[rVV10] TiMoS2Se2 (P3m1, trigonal), P substituting for S (next to 3 Ti), 1 in 8: substitutional energy = 2.15 eV